DFT results

We ran DFT (r2SCAN) on Ga2Zn8Ir (space group No. 12) and found that its unscreened plasma frequency is 4.73 eV, its root mean square (RMS) electron velocity on the Fermi surface is 7.14 ×10⁵ m/s, its ρ·λ is 16.7 ×10⁻¹⁶ Ω m², its lowest plasma frequency ω_p is 4.09 eV, its maximum plasma frequency is 5.43 eV and its ρλ product along the best axis is 13.2 ×10⁻¹⁶ Ω m².